Simulation summary

We ran r2SCAN+rVV10 on a β-Si3N4(10-10) slab, initially unpassivated, carrying adsorbed chlorine at an areal density of 9.1 atoms/nm² (cell area 1.32 nm²) (remark: a rebuilt layer, which a real surface needn't reach; from a provisional projection) and found that its mean Cl-N ICOHP (added Cl bonded to 1 N) is -7.61 eV and its mean Cl-N bond order ICOBI (added Cl bonded to 1 N) is 0.95.